DFT results

formula; symmetry; system; theory; result; experiment
Bi2GeO5; Cmc2_1, no. 36; -; HSE06 with spin-orbit coupling; "band gap with spin-orbit coupling in HSE06 3.48 eV; spin splitting at the valence edge in HSE06 0.000 meV; linear coefficient of the valence edge's spin splitting in HSE06 0.09 eV Å; share of Rashba's pattern in the valence edge's spins in HSE06 69 %; share of the valence edge's spins on one axis in HSE06 96 %; overall share of the valence edge's spins on one axis in HSE06 96 %"; Bi2GeO5 (orthorhombic, Cmc21): optical gap 3.35 eV (powder, nanostructure, from absorption edge near 370 nm, nanosheet microflowers, UV-vis diffuse reflectance)
KTaO2F; P3_121, no. 152; -; DFT (r2SCAN); magnetic moment 0.00 μB per atom; -
ReI3; R-3m; -; DFT (r2SCAN); formation energy -0.10 eV per atom; ReI3 (phase not stated): formation enthalpy -10 kJ/mol (single crystal, 298 K)
BiSiTe3; R-3, no. 148; temperature: 900, bands: hse06, carriers: holes, doping: 19; perturbation theory (r²SCAN); electronic permittivity, as AMSET was given it 13.1; -